First-principles data

DFT (PBEsol) run on Na3NbSe4(001) surface (No. 217), thickness t = 18.4 Å finished: surface energy γ = 0.23 J/m2
DFT (LDA) run on MnS2 (No. 166), freestanding sheet, 2 ML finished: net spin moment = 0.90 μB/atom
r2SCAN+D3(BJ) run on BaAgAuF12 (No. 25) (remark: doubtful: the cell and its end members may not have kept one structure) finished: BaAu2F12–BaAg2F12 mixing energy (P-4m2 endmembers as reference) = -0.916 meV atom⁻¹
rSCAN run on Re2Al (I4/mmm) finished: theoretical VBM–CBM gap = 0.00 eV
PET-OMAD-S (machine-learned potential) run on Ti5Mo2C7 (No. 166) finished: compression modulus = 277 GPa
DFT (r2SCAN) run on La3AgSnS7 (No. 173), As-on-S substitution (AsS) (site 3 of 3), 1 of 28 replaced finished: net spin magnetisation per cell = 1 Bohr magnetons, highest spin moment of any atom = 0.359 Bohr magnetons
hybrid DFT (HSE06) run on Sn2Si4C5Ge (No. 3), neutral Si self-interstitial (Si_i), 24-atom supercell, referenced to the pure elements finished: ΔEf = 4.98 eV
TASK run on LaHf2Ir2 (No. 139), neutral Ir vacancy (VIr), 25-atom host supercell finished: near-Fermi-level density of states (DOS, window half-width ≈ 0.4 eV) = 0.795 states/eV per atom
BEEF-vdW run on VGaO3 (No. 63) (remark: not the ground state) finished: highest spin moment of any atom = 1.883 Bohr magnetons
hybrid DFT (HSE06) run on Ti6PtTe2(10-10) surface (No. 189), thickness t = 18.7 Å finished: work function φ = 3.83 eV
PET-OMat-S (machine-learned potential) run on CdHg2Zn2Se5 (No. 119) (remark: without LO-TO splitting) finished: ω_max(Γ) = 201 cm^-1
hybrid DFT (HSE06) run on MnI2O6 (No. 4), N-on-O substitution (NO) (site 6 of 6), doped with 4.17% nitrogen (remark: not the ground state; doubtful) finished: theoretical largest gap near EF = 1.791 eV
PET-OMAD-S (machine-learned potential) run on Zr3Ta4C7 (No. 1), neutral Ta vacancy (VTa) (site 3 of 4), 42-atom supercell, referenced to the pure elements finished: ΔEf = 5.98 eV
DFT (LDA) run on Mg3YZn3 (No. 176), neutral Y vacancy (VY), 28-atom supercell, referenced to the pure elements finished: ΔEf = 2.23 eV
SevenNet-l3i5 (machine-learned potential) run on Nb3Hf2VGeSi2 (Amm2) finished: transverse sound velocity vt of the polycrystalline aggregate = 2.470 km/s, θD^el = 320.1 K
DFT (PBEsol) run on Ti2Co7, film with its surfaces parallel to the (001) planes, approx. thickness 12 Å, Cu instead of the outermost Co finished: avg. NN distance rNN = 2.363 angstrom, thickness d from the bottommost to the topmost atom = 9.991 angstrom, separation between a replacement atom and the closest atom in the rest of the thin film = 2.466 angstrom